KTlO (No. 12) was studied in r²SCAN+rVV10, where its nearest-neighbour bond length d(Tl–O) equals 2.33 angstrom and its nearest-neighbour bond length d(K–O) equals 2.65 angstrom. ordered ScSe₀.₈S₀.₂ (No. 87) was studied in r2SCAN, where its nearest-neighbour bond length d(Sc–S) equals 2.49 angstrom and its nearest-neighbour bond length d(Sc–Se) equals 2.71 angstrom. Within r2SCAN, ε-vanadium oxyphosphate (No. 9) is found to have a nearest-neighbour bond length d(P–O) of 1.52 angstrom and a nearest-neighbour bond length d(V–O) of 1.57 angstrom. MgCdZn₂O₄ (No. 121) was studied in r2SCAN, where its nearest-neighbour bond length d(Mg–O) equals 1.96 angstrom, its nearest-neighbour bond length d(Zn–O) equals 1.99 angstrom and its nearest-neighbour bond length d(Cd–O) equals 2.18 angstrom.